Q: What does r2SCAN ΔSCF on r2SCAN+rVV10 geometries give for a surface Ir atom (bonded to 9 Ir, and to 2 C of the adsorbate; 0.2 Å above the adsorbate-free surface's top heavy atom; one of 2 alike) beside the adsorbed product of the step RuCp2 → Ru(C5H5)* + C5H5* on bare Ir(111) surface (coverage 0.98 per nm²) (remark: its lab check passed, but had no case like this; the product may have lower forms)?
A: The Ir 4f7/2 core-level binding energy (CLBE, Fermi-level reference, aligned to one measured peak) is 60.65 eV, the Ir 4f7/2 binding energy shift relative to the substrate peak is -0.15 eV, the ΔBE_initial(Ir 4f7/2) vs. substrate peak is -0.36 eV and the final-state contribution to the Ir 4f7/2 core-level shift relative to the substrate peak is 0.21 eV.